Simulation summary

| Formula | Space group | Case | Functional | ρ(300 K) [micro-ohm cm] |
|---|---|---|---|---|
| ZrTa5Pt2 | P-4m2 | in the unit cell of TiTa5Pt2 | GGA-PBEsol | 96.3 |